Computed values

Within r2SCAN+rVV10//rev-vdW-DF2, I/TiN(100) adlayer system with atomic I on the mixed N/Ti termination (cell cross-section 1.07 nm^2) (remark: not checked against measurements) is found to have an average formation energy per adsorbate at a coverage of 0.9 nm⁻², relative to gas-phase I2 of -2.19 eV, an average formation energy per adsorbate at a coverage of 1.9 nm⁻², relative to gas-phase I2 of -2.06 eV, an average formation energy per adsorbate at a coverage of 2.8 nm⁻², relative to gas-phase I2 of -1.97 eV, an average formation energy per adsorbate at a coverage of 3.7 nm⁻², relative to gas-phase I2 of -1.90 eV, an average formation energy per adsorbate at a coverage of 4.7 nm⁻², relative to gas-phase I2 of -1.80 eV and an average formation energy per adsorbate at a coverage of 5.6 nm⁻², relative to gas-phase I2 of -1.74 eV. Within optB88-vdW//rev-vdW-DF2, an adlayer of CN on Ru(10-11) (0.93 nm² cell) (remark: a forced packing, past saturation) is found to have an adlayer formation energy per adsorbate at 11.9 nm⁻², from CH₄(g), NH₃(g) and H₂(g) of 2.49 eV and an adlayer formation energy per adsorbate at 15.1 nm⁻², from CH₄(g), NH₃(g) and H₂(g) of 3.10 eV. Within r2SCAN+rVV10//rev-vdW-DF2, a Me-amd adlayer on Ni(111) (0.85 nm² cell, Me-amd: N,N'-dimethylacetamidinate) (remark: not checked against measurements; at best metastable in rev-vdW-DF2; a forced packing, past saturation) is found to have an adlayer formation energy per adsorbate at 4.7 nm⁻², from CH₄(g), NH₃(g) and H₂(g) of 4.61 eV. C adatom overlayer on Co(0001) (cell cross-section 0.85 nm^2) was studied in r2SCAN+rVV10//rev-vdW-DF2 (remark: not checked against measurements; the surface itself rearranges; its magnetic state may differ from rev-vdW-DF2's; may be far too high, as forms that rebuild the surface were set aside), where its adsorbate formation energy averaged over the layer, 11.8 nm⁻², with chemical potentials set by CH₄(g) and H₂(g) equals 2.13 eV and its adsorbate formation energy averaged over the layer, 14.1 nm⁻², with chemical potentials set by CH₄(g) and H₂(g) equals 2.17 eV. Within RPBE//rev-vdW-DF2, CN-covered Cu(111) (cell cross-section 0.9 nm^2) is found to have an adlayer formation energy per adsorbate at 1.1 nm⁻², from CH₄(g), NH₃(g) and H₂(g) of 3.12 eV, an adlayer formation energy per adsorbate at 4.4 nm⁻², from CH₄(g), NH₃(g) and H₂(g) of 3.22 eV, an adlayer formation energy per adsorbate at 5.5 nm⁻², from CH₄(g), NH₃(g) and H₂(g) of 3.33 eV, an adlayer formation energy per adsorbate at 8.9 nm⁻², from CH₄(g), NH₃(g) and H₂(g) of 3.55 eV and an adlayer formation energy per adsorbate at 10.0 nm⁻², from CH₄(g), NH₃(g) and H₂(g) of 3.72 eV. CH₃O-covered Al-terminated γ-TiAl(110) (cell cross-section 1.37 nm^2) was studied in optB88-vdW//rev-vdW-DF2 (remark: not checked against measurements; the surface itself rearranges), where its adlayer formation energy per adsorbate at 7.3 nm⁻², from CH₄(g), H₂O(g) and H₂(g) equals -0.36 eV. an adlayer of atomic Si on Ir(211) (1.09 nm² cell) was studied in r2SCAN+rVV10//rev-vdW-DF2, where its adsorbate formation energy averaged over the layer, 12.8 nm⁻², with chemical potentials set by SiH₄(g) and H₂(g) equals -1.43 eV. an adlayer of NiCp on Ni/Si-terminated NiSi(010) (axes b < a < c) (cell cross-section 1.16 nm^2) was studied in optB88-vdW//rev-vdW-DF2 (remark: not checked against measurements; a forced packing, past saturation), where its adsorbate formation energy averaged over the layer, 4.3 nm⁻², with chemical potentials set by Ni(s), CH₄(g) and H₂(g) equals 5.14 eV. Within rev-vdW-DF2, an adlayer of MoCp on Mo/N-terminated β-Mo2N(001) (cell cross-section 1.08 nm^2) (remark: not checked against measurements; lies above a mixture of thinner and denser layers in rev-vdW-DF2) is found to have an adsorbate formation energy averaged over the layer, 1.9 nm⁻², with chemical potentials set by Mo(s), CH₄(g) and H₂(g) of 4.83 eV. an adlayer of acac on Si-terminated NiSi2(111) (1.15 nm² cell, acac: acetylacetonate) was studied in rev-vdW-DF2 (remark: not checked against measurements), where its adlayer formation energy per adsorbate at 0.9 nm⁻², from CH₄(g), H₂O(g) and H₂(g) equals 4.03 eV, its adlayer formation energy per adsorbate at 1.7 nm⁻², from CH₄(g), H₂O(g) and H₂(g) equals 4.06 eV, its adlayer formation energy per adsorbate at 2.6 nm⁻², from CH₄(g), H₂O(g) and H₂(g) equals 4.24 eV, its adlayer formation energy per adsorbate at 3.5 nm⁻², from CH₄(g), H₂O(g) and H₂(g) equals 4.39 eV, its adlayer formation energy per adsorbate at 4.3 nm⁻², from CH₄(g), H₂O(g) and H₂(g) equals 4.45 eV and its adlayer formation energy per adsorbate at 5.2 nm⁻², from CH₄(g), H₂O(g) and H₂(g) equals 4.64 eV. Within optB88-vdW//rev-vdW-DF2, CHC adsorbed on Co/Si-terminated CoSi₂(110) (cell cross-section 1.21 nm^2) (remark: not checked against measurements; the surface itself rearranges) is found to have an adsorbate formation energy averaged over the layer, 13.2 nm⁻², with chemical potentials set by CH₄(g) and H₂(g) of 3.93 eV. an adlayer of CHC on Si-terminated tetragonal MoSi2(112) (1.24 nm² cell) was studied in r2SCAN+rVV10//rev-vdW-DF2 (remark: not checked against measurements; the surface itself rearranges), where its adsorbate formation energy averaged over the layer, 0.8 nm⁻², with chemical potentials set by CH₄(g) and H₂(g) equals 2.64 eV, its adsorbate formation energy averaged over the layer, 2.4 nm⁻², with chemical potentials set by CH₄(g) and H₂(g) equals 2.85 eV, its adsorbate formation energy averaged over the layer, 4.8 nm⁻², with chemical potentials set by CH₄(g) and H₂(g) equals 3.23 eV, its adsorbate formation energy averaged over the layer, 5.6 nm⁻², with chemical potentials set by CH₄(g) and H₂(g) equals 3.25 eV, its adsorbate formation energy averaged over the layer, 7.3 nm⁻², with chemical potentials set by CH₄(g) and H₂(g) equals 3.36 eV and its adsorbate formation energy averaged over the layer, 8.1 nm⁻², with chemical potentials set by CH₄(g) and H₂(g) equals 3.42 eV. Within rev-vdW-DF2, an adlayer of SiCl on Si-terminated PtSi(011) (axes b < a < c) (1.58 nm² cell) (remark: not checked against measurements; the surface itself rearranges) is found to have an adlayer formation energy per adsorbate at 7.6 nm⁻², from SiH₄(g), HCl(g) and H₂(g) of -1.33 eV. NH₂-covered Mo(321) (cell cross-section 1.11 nm^2) was studied in rev-vdW-DF2, where its adsorbate formation energy averaged over the layer, 0.9 nm⁻², with chemical potentials set by NH₃(g) and H₂(g) equals -1.72 eV, its adsorbate formation energy averaged over the layer, 3.6 nm⁻², with chemical potentials set by NH₃(g) and H₂(g) equals -1.64 eV, its adsorbate formation energy averaged over the layer, 5.4 nm⁻², with chemical potentials set by NH₃(g) and H₂(g) equals -1.51 eV, its adsorbate formation energy averaged over the layer, 7.2 nm⁻², with chemical potentials set by NH₃(g) and H₂(g) equals -1.40 eV, its adsorbate formation energy averaged over the layer, 9.0 nm⁻², with chemical potentials set by NH₃(g) and H₂(g) equals -1.27 eV and its adsorbate formation energy averaged over the layer, 10.8 nm⁻², with chemical potentials set by NH₃(g) and H₂(g) equals -1.10 eV. (CH₃)₃CN adlayer on the Al-terminated Al₃Ta (110) facet (cell cross-section 1.86 nm^2) was studied in rev-vdW-DF2 (remark: not checked against measurements; lies above a mixture of thinner and denser layers in rev-vdW-DF2), where its adlayer formation energy per adsorbate at 3.8 nm⁻², from CH₄(g), NH₃(g) and H₂(g) equals 2.13 eV. Within rev-vdW-DF2, an adlayer of SiCl on Si-terminated IrSi(011) (axes b < a < c) (cell cross-section 1.57 nm^2) (remark: not checked against measurements) is found to have an adlayer formation energy per adsorbate at 7.6 nm⁻², from SiH₄(g), HCl(g) and H₂(g) of -1.71 eV and an adlayer formation energy per adsorbate at 10.2 nm⁻², from SiH₄(g), HCl(g) and H₂(g) of -1.44 eV.